1. slab model of the tetragonal HfO<sub>2</sub> (100) surface (P42/nmc, free-standing, 3 cation layers), indexed on a 3.6 × 3.6 × 5.2 Å cell, bare: r2SCAN+rVV10 (remark: this method missed its lab check; the film left that phase as it relaxed, and what it became depends on the search) interlayer relaxation between cation layers 1 and 2 relative to the bulk (numbered from the surface with the higher vacuum level) -11.1 %, interlayer relaxation between cation layers 2 and 3 relative to the bulk (numbered from the surface with the higher vacuum level) -3.6 %